Calculated properties

Formula, Space group, Case, Functional, Remark, Result, measured
B2 Ru2 Y1, No. 70, -, r2SCAN, -, magnetic moment 0.00 Bohr magnetons per atom, -
Ga1 S1, No. 12, -, r2SCAN+rVV10, without LO-TO splitting, ω_max(Γ) 366 cm⁻¹, "Ga1 S1 (β, P63/mmc): highest zone-centre phonon = 357.6 cm⁻¹ (298 K, A1g mode, Raman)"
Na3 O4 V1, No. 215, -, "r2SCAN, for one domain at 0 K", -, absolute c-axis piezoelectric strain coefficient d_33 0.0 pC/N, -
Nb1 Nd1 O6 Ti1, No. 33, -, r2SCAN, -, formation energy from the elements -3.38 eV/atom, -
Cd1 O3 Ti1, No. 33, -, r2SCAN, -, hydrostatic piezoelectric strain constant 27.7 pC/N; lowest principal piezoelectric d coefficient (E ∥ polar axis) -11.4 pC/N; max. piezoelectric shear coefficient d_shear 46.9 pC/N; k²_max (thickness-shear mode) 14.3 %, -
Al1 Ca3 Sb3, No. 62, -, r2SCAN+rVV10, -, formation energy from the elements -1.02 eV/atom, -
K2ZnO2, Ibam, -, HSE06, -, theoretical min. direct gap 3.71 eV, -
YZn2, Imma, -, anisotropic Eliashberg theory in PBEsol, -, critical temperature within the anisotropic Migdal–Eliashberg formalism 0.5 K, -
Na2LiCu3N2, C2/m, -, "PBEsol, harmonic", -, "minimum PBEsol ω_opt at Γ (< 0 if imaginary) 10 cm⁻¹; highest zone-centre vibrational frequency in PBEsol neglecting LO–TO splitting 782 cm⁻¹; lowest phonon frequency at cell-doubling q-points (PBEsol, negative if imaginary) 34 cm⁻¹; PBEsol minimum phonon frequency ω_min (negative if imaginary, otherwise set to 0) 0 cm⁻¹; maximum phonon frequency (PBEsol) 808 cm⁻¹; average phonon frequency (PBEsol) 277 cm⁻¹", -
BaMg2Hg2, I4/mmm, "wavelength: 555, thickness: 10", "PBEsol, for the best-conducting or the mean polarisation", -, lowest plasmon energy (best-conducting or mean polarization) 7.12 eV, -
C1 O1 Ti2, No. 166, -, "r2SCAN, from the optical spectrum", -, free-carrier plasma energy 5.74 eV, -
Mo3 O12 Sc2, No. 60, -, r2SCAN, without LO-TO splitting, ω_max(Γ) 1007 cm⁻¹, -